DFT results

## amorphous InGaZnO4 with a low mass density of 5.53 g cm⁻³, In atom (bonded to 5 O; 3.93 Å from the defect) at an O vacancy (charge +2; the missing O was bonded to 3 Ga and 1 Zn; nearest metals Ga at 2.1 Å, Zn at 2.3 Å, Ga at 2.4 Å, Ga at 2.4 Å and Ga at 3.1 Å)
HSE06 on r2SCAN geometries results
remark: such values missed their lab check, which had only other elements; a learned potential made the glass
quadrupole coupling C_Q of ¹¹⁵In: 84 MHz